First-principles data

## fluorinated wurtzite ZnO(10-10), with 11.9 F per nm², surface Zn atom (bonded to 2 O and 2 F, and to Cl of the adsorbate; 2.7 Å below the adsorbate-free surface's top heavy atom) beside reacted MoO2Cl2 (split into ClMoO2 (on F, O and Zn) and Cl (on Zn)), coverage 0.75 per nm²
HSE06 ΔSCF on r2SCAN+rVV10 geometries results
remark: its lab check passed, but had no case like this; the surface is metastable, as it has a lower form; other products may be lower
core-level Zn 2p3/2 binding-energy shift (relative to the substrate's own line): 0.78 eV

## bare amorphous InGaZnO4, surface Zn atom (bonded to 3 O, and to 2 F of the adsorbate; 3.1 Å below the adsorbate-free surface's top heavy atom) beside reacted F2 (split into F (on Ga and Zn) and F (on Zn)), coverage 0.86 per nm²
HSE06 ΔSCF on r2SCAN+rVV10 geometries results
remark: its lab check passed, but had no case like this; one small patch, and a learned potential made the glass; other products may be lower
core-level Zn 2p3/2 binding-energy shift (relative to the substrate's own line): 0.49 eV